First-principles data

formula	symmetry	functional	remark	formation enthalpy [eV per atom]
Cs2AlHF4	P4/mmm	LDA	doubtful: it includes the strain energy of another functional's geometry	-2.80
LaY5PSb5	Cm, No. 8	TM	doubtful: it includes the strain energy of another functional's geometry	-1.28
MgIn2P2	P63/mmc, No. 194	r2SCAN	-	-0.42
ordered Zn0.75Cd0.25S0.25Se0.5Te0.25	Ima2, No. 46	r2SCAN	-	-0.73